formula	space group	case	method	remark	result
paraguanajuatite (bismuth triselenide)	-	Ni interstitial defect (Ni_i)	DD-RSH-CAM	this charge state isn't settled	distance from the Ni atom to its nearest neighbour, Se (charge +2) 2.67 Å
cristobalite-like GeSe2	I-42d	Ni on Ge's site	HSE06 hybrid DFT	-	distance from the Ni atom to its nearest neighbour, Se (charge -2) 2.39 Å; displacement of the Ni atom from the lattice site (charge -2) 0.22 Å